Crystal; Space group; Method; Average of the 4 shortest interatomic distances from the Si site [Å]
AgSi2As3; Cc; r2SCAN; 2.389